IrPu3Rb2O12 [#5]
functional: r²SCAN
closest Ir–O contact distance: 1.92 Å
closest Pu–O contact distance: 1.96 Å
closest Rb–O contact distance: 3.04 Å

CrMn15O32 [#12]
functional: r2SCAN+U
closest Mn–O contact distance: 1.90 Å
closest Cr–O contact distance: 1.92 Å

GaZnNb [#129]
functional: r²SCAN
closest Zn–Ga contact distance: 2.56 Å
closest Nb–Ga contact distance: 2.61 Å

Mg4Ag15Ga [P4/mmm]
functional: r²SCAN
closest Ag–Ag contact distance: 2.88 Å
closest Ag–Ga contact distance: 2.88 Å
closest Mg–Ag contact distance: 2.91 Å